Calculated properties

MnAl2TiO6 in R3, No. 146, +0.5% biaxial strain in the (0001) plane by LC-ωPBE (remark: not the ground state) => calculated band gap 8.84 eV
Ge3O4 in Pbam by HSE => calculated band gap 2.34 eV
aluminum monoxide (AlO) in Imm2, No. 44 by LDA => calculated band gap 2.20 eV
CoTi2Se4 in C2/m, No. 12 by HSE => calculated band gap 0.00 eV
SrMgSi in Pnma, +2% uniaxial strain along [100], other dimensions held by HSE => calculated band gap 0.44 eV
δ-AuSn in P63/mmc, -1.5% uniaxial strain along [0001] by HSE => calculated band gap 0.00 eV [experimental value: unstrained AuSn (B8_1, P63/mmc): band gap 0 eV (a metal, no gap)]
Y2Co5As2 in P4/mmm, No. 123, on the lattice of Y2Co5P2 by PBEsol+SOC => calculated band gap 0.00 eV
SrSc2HfO6 in P4/mmm by evGW0@r2SCAN => calculated band gap 2.82 eV